{"formula": "substitutional carbon (C_Hf) near the interface in an amorphous HfO2-on-SiO2 stack, both layers amorphous", "case": "interface 2, depth 0.1 Å into a-SiO2, 7 oxygen neighbors", "xc": "hybrid DFT (HSE06)", "remark": "one site in one model", "net spin moment (charge state -3) [μB]": 1, "length of the C atom's shortest bond, to O (charge state -3) [Å]": 1.342, "intrinsic atomic orbital (IAO) charge of the C atom (charge state -3) [e]": -0.01, "largest Hirshfeld spin of one atom, on C (charge state -3) [μB]": 0.42}
{"formula": "near-interfacial V_O defect with one Cl atom added, a-La2O3 on a-SiO2", "case": "1.8 Å from interface 1 on the amorphous La2O3 side", "xc": "hybrid DFT (HSE06)", "remark": "one site in one model", "net spin moment (charge state -1) [μB]": 0.00, "length of the Cl atom's shortest bond, to La (charge state -1) [Å]": 2.941, "intrinsic atomic orbital (IAO) charge of the Cl atom (charge state -1) [e]": -0.31, "largest Hirshfeld spin of one atom, on La (charge state -1) [μB]": -0.10}
{"formula": "one Si atom on free-standing graphene with a single C vacancy whose 3 rim atoms are replaced by N", "case": "at the top of the permeation barrier", "xc": "rev-vdW-DF2 on r2SCAN+rVV10 geometries", "net spin moment [μB]": 0.79}
{"formula": "near-interfacial O vacancy in the am-Al2O3/SnO(001) heterostructure", "case": "interface 2, depth 1.5 Å into a-Al2O3, 3 aluminum neighbors", "xc": "HSE06+D3(BJ)", "remark": "one site in one model", "net spin moment (charge state +2) [μB]": 0.00, "shortest distance across the vacancy, Al-Al (charge state +2) [Å]": 3.37}
{"formula": "La on Si's site with added H near the interface of nitrided SiO2 on the polar faces of 4H-SiC", "case": "2.9 Å into the 4H-SiC from interface 1, the Si face, (0001), of 4H-SiC against nitrided SiO2", "xc": "hybrid DFT (HSE06)", "remark": "one site in one model", "net spin moment (charge state -1) [μB]": 1, "largest Hirshfeld spin of one atom, on Si (charge state -1) [μB]": 0.49}
{"formula": "Hf_Si near the o-Hf0.5Zr0.5O2(100)/a-SiO2 interface", "case": "interface 2, depth 2.1 Å into a-SiO2, 4 oxygen neighbors", "xc": "hybrid DFT (HSE06)", "remark": "one site in one model", "net spin moment (charge state 0) [μB]": 0.00, "length of the Hf atom's shortest bond, to O (charge state 0) [Å]": 1.893, "intrinsic atomic orbital (IAO) charge of the Hf atom (charge state 0) [e]": 1.65}
{"formula": "one P atom on free-standing monolayer h-BN with a four-atom hole (one N and its three neighbours)", "case": "as landed", "xc": "rev-vdW-DF2 on r2SCAN+rVV10 geometries", "remark": "bonds of the sheet break open", "net spin moment [μB]": 1, "size of the largest atomic moment that opposes the main one (in its PAW sphere) [μB]": 0.08, "size of the largest atomic moment (in its PAW sphere) [μB]": 0.34}
{"formula": "extra tungsten atom in amorphous SiOₓ where x = 1.5", "case": "charge state +1, averaged over cells", "xc": "DFT (r2SCAN)", "remark": "the glass is a bond-switching model; an electronic state is unsure", "net spin moment (at the transition state of migration) [μB]": 1, "distance from W to its nearest atom (at the transition state of migration) [Å]": 1.87, "strain energy of the glass (at the transition state of migration) [eV]": 5.86}